Computed values

According to HSE06, K2NiCl6 [R-3m] has a calculated band gap of 1.67 eV. At the r²SCAN level, BP3N6 [P21] shows a density ρ of 3.46 g/cc, an energy above the convex hull of competing phases of 211 meV atom⁻¹ and a cohesive energy of 4.91 eV/atom. According to PBE0, LuBrF2 [P-3m1] has a calculated smallest direct gap of 6.16 eV, a density ρ of 6.57 g/cc and an energy above the convex hull of competing phases of 109 meV atom⁻¹. According to PBE, NaH2F3 [Cmcm] has a density ρ of 1.86 g/cc and an energy above the convex hull of competing phases of 25 meV atom⁻¹. According to HSE06, rhombohedral ErOF (remark: 4f levels left out) has a calculated band gap of 6.91 eV. According to PBE, LaMgPdHg [Cmc21] has a net magnetic moment μ of 0.00 Bohr magnetons per atom. According to r2SCAN+rVV10, UPS [P4/nmm] has a density ρ of 8.46 g/cc, an energy above the convex hull of competing phases of -88 meV atom⁻¹, a cohesive energy of 5.68 eV/atom and a density of states at the Fermi energy of 0.48 per eV per atom. At the r²SCAN level, WFeP [Pnma] shows a heat of formation of -0.28 eV/atom.